Simulation summary

monoclinic InGa3Al2Sb6 in C2, monoclinic, neutral vacancy on the Ga sublattice (V_{Ga}) (site 2 of 3), 36-atom host supercell, chemical potentials taken from the elemental phases / DFT (PBEsol) / ΔE_f 2.1 eV
tetragonal VW8 in I4/mmm, tetragonal / r²SCAN+rVV10 / cell volume per atom 16 Å^3/atom
tetragonal RbK2PtO4 in I-4m2, tetragonal / MACE-MPA-0 (machine-learned potential) (remark: without LO-TO splitting) / highest optical phonon frequency at Γ 674 cm^-1
HfZr2NbZn8 in Cm, neutral Zr vacancy (next to 1 Nb, 12 Zn and 3 Zr), 36-atom cell, from the pure elements / PET-OMat-S (machine-learned potential) / ΔE_f 2.4 eV
orthorhombic Ga2BN3 in Imm2, orthorhombic, (100) facet, t_film = 7.4 Å / HLE17 / computed lowest direct band-gap energy E_dir 2.323 eV
CuC4NH3I in P-1, sheet, 2 layers / rev-vdW-DF2 / electron affinity 3.8 eV
Ti2Pt3 in Cmcm, (001) surface, 9.2 Å film / r²SCAN+SOC / WF 4.6 eV
tetragonal LiZr3 in I4/mmm, tetragonal / r2SCAN meta-GGA / lattice parameter a 4.367 Å / cell parameter along the c axis 8.932 Å